Compound  Symmetry  Case  Theory  Remark  Result
Al2MoTi2  P-1, no. 2  -  GGA-PBEsol  -  average volume per atom 16 Å3/atom
Mo2RuTe4  P-1, no. 2  (001) facet, 14.1 Å thick  HSEsol  doubtful: it includes the strain energy of another functional's geometry  surface energy σ 0.3 J/m2
Au2Yb  I4/mmm, no. 139  -  r²SCAN  -  calculated band gap 0.0 eV
Ga2O7V2  C2/m, no. 12  (010) facet, 12.8 Å thick  HSE  -  largest atomic spin magnetic moment 0.828 μB
ZrTa3C4  Pmmm  Hf substituting for Zr, 1 in 4  mBEEF  -  DOS within ~0.4 eV of EF 0.307 states/eV per atom
Co8MoNb3  P3m1, no. 156  N_i^{×}, periodic cell with 36 atoms  GGA-PBEsol  -  DOS within ~0.4 eV of EF 1.381 states/eV per atom; cell spin magnetic moment 0.001 μB; largest atomic spin magnetic moment 0.000 μB
TbB2  P6/mmm  -  r²SCAN  -  magnetic moment per atom 2.2 Bohr magnetons per atom
ζ-C3V4  -  -  r²SCAN  -  DOS within ~0.2 eV of EF 0.465 states/eV per atom